Computed values

Calculations on ordered Cd$_{0.375}$Hg$_{0.25}$Zn$_{0.375}$S (space group P3m1, no. 156) (ε$_{biax}$ = -2% in the (0001) plane) with r2SCAN yield an E(ε) − E(0) of 5.991 meV/atom and a direction-averaged in-plane stress σ$_{ip}$ (positive for tension) of -2.101 GPa.